Computed values

NaCrO2 (C2/m) by GGA-PBE -> directionally averaged hole effective mass (harmonic mean) 2.505 m_0, highest spin magnetic moment among all atomic sites 2.733 μB
Zr2S3Se (P3m1) by PBE+D3(BJ) -> m_e* 0.55 m_0
K3Fe2Cl7 (I4/mmm) by GGA-PBE -> density 2.550 g/cm^3, mean NN distance 2.662 Å, cell length a 4.953 Å, lattice constant c 25.33 Å, mean distance between the iron site and the 6 closest atoms 2.473 Å
SnReTeO8 (P3m1) by PBE+D3(BJ) -> electronic DOS in a window of about ±0.4 eV centered on the Fermi energy 0.157 states/eV per atom
Ge2N2O (Cmc21) by GGA-PBEsol -> E_f -0.65 eV/atom
Li2NbOsO6 (R3) by RPBE -> electronic DOS in a window of about ±0.2 eV centered on the Fermi energy 0.611 states/eV per atom
AuInSeTe (P3m1) by PBE+D3 -> average volume per atom 30.9 A^3/atom
NaS (Pm-3m) by revPBE -> electronic DOS in a window of about ±0.2 eV centered on the Fermi energy 0.901 states/eV per atom, avg. Fermi velocity v_F 4.934 10⁵ m/s
NiFePBr, 2D slab, uniaxial strain ε_yy = +0.8%, y in-plane and ⊥ shortest lattice vector by optB88-vdW (remark: doubtful) -> work function 4.97 eV
In2O3 (P-3m1), in the unit cell of Y2O3 by GGA-PBE -> computed electronic band gap 0.00 eV [lab value: unstrained In2O3 (Ia-3): band gap = 2.7 eV (300 K, indirect)]
MoSSe (P-6m2), under uniaxial strain of -0.5% in the [11-20] direction by GFN1-xTB (tight binding) -> computed lowest direct band-gap energy E_dir 0.586 eV
GeSi3 (Fmm2), -0.5% uniaxial strain along [001] by GFN1-xTB (tight binding) -> elastic strain energy 0.134 meV per atom, uniaxial stress (tension positive) -0.359 GPa